Calculated properties

When cubic SnFeCu6S8 (F-43m, No. 216) is calculated with r2SCAN, the ρ is 4.57 g/cm^3, the energy above the convex hull of competing phases is 12 meV atom⁻¹, the energy of cohesion is 3.85 eV/atom and the density of states at the Fermi energy is 0.56 per eV per atom.
When orthorhombic AlU (Cmcm, No. 63) is calculated with r2SCAN, the ρ is 11.42 g/cm^3, the energy above the convex hull of competing phases is 113 meV atom⁻¹, the energy of cohesion is 4.62 eV/atom and the density of states at the Fermi energy is 1.31 per eV per atom.